Calculated properties

YSc4In15 [P4/mmm] by r²SCAN -> interband imaginary permittivity ε″ at 3 eV 13, interband imaginary permittivity ε″ at 5 eV 7.1
MgBr2·9H2O [C2/c] by HSE06 -> theoretical VBM–CBM gap 5.83 eV